Computed values

At the r²SCAN+rVV10 level, orthorhombic ZnCuSc in Cmcm shows a DOS within ~0.2 eV of E_F of 0.513 states/eV per atom.